First-principles data

Calculations on a P-for-S substitution in MgAg₂GeS₄ (space group No. 82) (1 in 16) with PBEsol yield a cell spin magnetic moment of 1 Bohr magnetons and a largest local magnetic moment (spin contribution) of 0.234 Bohr magnetons. Calculations on an Ag-for-W substitution in hexagonal tungstia (space group No. 191) (16.7% Ag) with PBEsol (remark: doubtful: the moment doesn't fit the electron count, so bands are partly filled on this k-mesh) yield a cell spin magnetic moment of 0.682 Bohr magnetons and a largest local magnetic moment (spin contribution) of 0.062 Bohr magnetons. With r2SCAN, we obtain for Lu substituting for Sr in Sr2AlNbO6 (space group Fm-3m) (1 in 8) (remark: doubtful) a cell spin magnetic moment of 0.329 Bohr magnetons and a largest local magnetic moment (spin contribution) of 0.087 Bohr magnetons. Calculations on a P-for-O substitution in dilithium oxide (space group No. 62) (12.5% P) with r²SCAN+D3(BJ) yield a cell spin magnetic moment of 1 Bohr magnetons and a largest local magnetic moment (spin contribution) of 0.325 Bohr magnetons. With PBEsol+D3(BJ), we obtain for Au substituting for B in CuBS2 (space group I-42d) (1 in 8) (remark: doubtful) a cell spin magnetic moment of 0.397 Bohr magnetons and a largest local magnetic moment (spin contribution) of 0.034 Bohr magnetons. With PBEsol, we obtain for a neutral Cd vacancy (site 5 of 7) in Cd7ZnSe5Te3 (space group P3m1) (48-atom cell) (remark: doubtful: the moment doesn't fit the electron count, so bands are partly filled on this k-mesh) a cell spin magnetic moment of 0.667 Bohr magnetons and a largest local magnetic moment (spin contribution) of 0.084 Bohr magnetons. Calculations on a neutral Zn monovacancy (site 4 of 4) in Zn₇SSe₆ (space group No. 44) (28-atom cell) with rev-vdW-DF2 (remark: doubtful) yield a cell spin magnetic moment of 0.201 Bohr magnetons and a largest local magnetic moment (spin contribution) of 0.056 Bohr magnetons. With HSE06, we obtain for a Si-for-Ni substitution in Ni₃In (space group No. 194) (1 in 18) (remark: doubtful) a cell spin magnetic moment of 7.87 Bohr magnetons. Calculations on a neutral Zn monovacancy (site 3 of 7) in Zn₇S₅Te₂ (space group No. 8) (28-atom cell) with LDA (remark: doubtful: the moment doesn't fit the electron count, so bands are partly filled on this k-mesh) yield a cell spin magnetic moment of 0.610 Bohr magnetons and a largest local magnetic moment (spin contribution) of 0.100 Bohr magnetons. With PBEsol, we obtain for a Cr-for-Si substitution in magnesium metasilicate post-perovskite (space group No. 63) (1 in 12) a cell spin magnetic moment of 2 Bohr magnetons and a largest local magnetic moment (spin contribution) of 1.725 Bohr magnetons. Calculations on a neutral Sr monovacancy in SrCuF₄ (space group No. 140) (24-atom cell) with PBEsol yield a cell spin magnetic moment of 2 Bohr magnetons and a largest local magnetic moment (spin contribution) of 0.362 Bohr magnetons. With r2SCAN, we obtain for Sn substituting for P (site 4 of 5) in In4Al2NP5 (space group Pm) (1 in 10) (remark: doubtful: the moment doesn't fit the electron count, so bands are partly filled on this k-mesh) a cell spin magnetic moment of 0.556 Bohr magnetons and a largest local magnetic moment (spin contribution) of 0.108 Bohr magnetons. With r²SCAN+rVV10, we obtain for a Co-for-Cu substitution in BaCuPS₄ (space group No. 82) (1 in 4) a cell spin magnetic moment of 2 Bohr magnetons and a largest local magnetic moment (spin contribution) of 1.816 Bohr magnetons. With r2SCAN, we obtain for a neutral Ba monovacancy (next to 4 H) in Ba₈Sb₄OH₂ (space group No. 139) (30-atom cell) (remark: doubtful: the moment doesn't fit the electron count, so bands are partly filled on this k-mesh) a cell spin magnetic moment of 1.108 Bohr magnetons and a largest local magnetic moment (spin contribution) of 0.174 Bohr magnetons. With r2SCAN, we obtain for Ti substituting for Al (site 2 of 3) in Al3B5P5As3 (space group P3m1) (1 in 9) (remark: doubtful: the moment doesn't fit the electron count, so bands are partly filled on this k-mesh) a cell spin magnetic moment of 1.24 Bohr magnetons and a largest local magnetic moment (spin contribution) of 0.566 Bohr magnetons. Calculations on a neutral F monovacancy (site 2 of 2) in Ba₂AgCuTe₂F₂ (space group No. 115) (32-atom cell) with r2SCAN yield a cell spin magnetic moment of 1 Bohr magnetons and a largest local magnetic moment (spin contribution) of 0.037 Bohr magnetons.